Calculated properties

Within ωB97M-V/SMD//B3LYP-D4 with no outer waters, aqueous [WO2F4]²⁻ (octahedral, singlet) is found to have an intrinsic atomic orbital charge on W of 2.19 e, a mean intrinsic atomic orbital charge per F ligand of -0.65 e and a mean intrinsic atomic orbital charge per oxo ligand of -0.80 e.
aqueous [WO2Cl2(H2O)2] (distorted octahedral, singlet) was studied in ωB97M-V/SMD//B3LYP-D4 with no outer waters, where its intrinsic atomic orbital charge on W equals 1.81 e, its mean intrinsic atomic orbital charge per Cl ligand equals -0.45 e, its mean intrinsic atomic orbital charge per water ligand equals 0.16 e, its mean intrinsic atomic orbital charge per oxo ligand equals -0.61 e and its intrinsic atomic orbital charge on the most positive H equals 0.444 e.